Simulation summary

Compound; Case; Theory; Defect bond length d_H-Se from a single-k-point calculation in the 64-site supercell [Å]
zinc-blende ZnSe; interstitial H, charge state +1, C_3v symmetry; HSE06 at r2SCAN's lattice; 1.465